DFT results

| Compound | Symmetry | Functional | Result |
|---|---|---|---|
| Zr₂CS | R3m | r²SCAN | shortest Zr–C bond length 2.29 angstrom; shortest Zr–S bond length 2.69 angstrom |
| PdAgAl₂ | Fm-3m | r²SCAN | shortest Ag–Al bond length 2.69 angstrom; shortest Pd–Al bond length 2.69 angstrom |
| CsTlSiSe₃ | P-1 | r2SCAN+rVV10 | shortest Si–Se bond length 2.23 angstrom; shortest Tl–Se bond length 3.02 angstrom; shortest Cs–Se bond length 3.56 angstrom |
| C₈H₈Cl₂CuNO₂ | P-1 | r2SCAN+rVV10 | shortest H–O bond length 1.01 angstrom; shortest N–H bond length 1.03 angstrom; shortest H–C bond length 1.08 angstrom; shortest C–O bond length 1.24 angstrom; shortest C–C distance 1.37 angstrom; shortest Cu–C bond length 2.02 angstrom |
| Li₄Cu₃CrO₈ | R-3m | r2SCAN+U | shortest Cr–O bond length 1.97 angstrom; shortest Cu–O bond length 2.00 angstrom; shortest Li–O bond length 2.10 angstrom |
| WMo | P21/m | r²SCAN | shortest W–Mo bond length 2.73 angstrom |
| Mn₇Ti(PO₄)₁₂ | P1 | r2SCAN+U | shortest P–O bond length 1.52 angstrom; shortest Mn–O bond length 1.84 angstrom; shortest Ti–O bond length 1.88 angstrom |
| Cu₂AuSi | Pmmm | r²SCAN | shortest Cu–Cu distance 2.42 angstrom; shortest Cu–Si bond length 2.59 angstrom; shortest Au–Si bond length 2.63 angstrom |
| Li₂LaNpO₆ | R-3 | r²SCAN | shortest Li–O bond length 1.97 angstrom; shortest Np–O bond length 2.01 angstrom; shortest La–O bond length 2.43 angstrom |
| Sc₄Ir₅Zn | P4/mmm | r²SCAN | shortest Ir–Zn bond length 2.66 angstrom; shortest Sc–Ir bond length 2.74 angstrom |
| LiPO₂F₂ | C2/c | r²SCAN | shortest P–O bond length 1.48 angstrom; shortest P–F bond length 1.54 angstrom; shortest Li–O bond length 1.91 angstrom |
| NdOs₄B₄ | P4₂/n | r²SCAN | shortest B–B distance 1.78 angstrom; shortest Os–B bond length 2.13 angstrom; shortest Nd–B bond length 2.92 angstrom |
| Co₄Ni | Immm | r²SCAN | shortest Co–Co distance 2.47 angstrom; shortest Ni–Ni distance 2.47 angstrom |
| Co₆Ge₂C | P4/mmm | r²SCAN | shortest Co–C bond length 1.85 angstrom; shortest Co–Co distance 2.53 angstrom; shortest Co–Ge bond length 2.55 angstrom |
| La₂Ir₃CuP₄ | P-4m2 | r²SCAN | shortest Ir–P bond length 2.36 angstrom; shortest Cu–P bond length 2.47 angstrom; shortest La–P bond length 3.15 angstrom |
| Y₆Pt₂Se₃S | C2/m | r²SCAN | shortest Y–Pt bond length 2.79 angstrom; shortest Y–S bond length 2.86 angstrom; shortest Y–Se bond length 2.92 angstrom |
| CsTlPdF6 | Imma | r²SCAN | shortest Pd–F bond length 1.95 angstrom; shortest Tl–F bond length 2.28 angstrom; shortest Cs–F bond length 3.11 angstrom |
| TiNb2Ge2 | P4/mbm | r²SCAN | shortest Ge–Ge distance 2.55 angstrom; shortest Nb–Ge bond length 2.60 angstrom; shortest Ti–Ge bond length 2.65 angstrom |
| LaCuC | C2/m | r²SCAN | shortest C–C distance 1.31 angstrom; shortest Cu–Cu distance 2.41 angstrom; shortest La–C bond length 2.52 angstrom |
| BiScSbO₆ | P-31c | r²SCAN | shortest Sb–O bond length 1.99 angstrom; shortest Sc–O bond length 2.10 angstrom; shortest Bi–O bond length 2.28 angstrom |
| Ba₆P₂I₃Br | C2/m | r2SCAN+rVV10 | shortest Ba–P bond length 3.16 angstrom; shortest Ba–Br bond length 3.33 angstrom; shortest Ba–I bond length 3.48 angstrom |
| K₃Cd₄F₁₂ | Im-3 | r²SCAN | shortest Cd–F bond length 2.18 angstrom; shortest K–F bond length 2.73 angstrom |
| Cu2ScCrO4 | P-3m1 | r2SCAN+U | shortest Cu–O bond length 1.83 angstrom; shortest Cr–O bond length 2.03 angstrom; shortest Sc–O bond length 2.08 angstrom |
| K2PdAs2Se6 | P-3 | r2SCAN+rVV10 | shortest As–Se bond length 2.41 angstrom; shortest Pd–Se bond length 2.52 angstrom; shortest K–Se bond length 3.30 angstrom |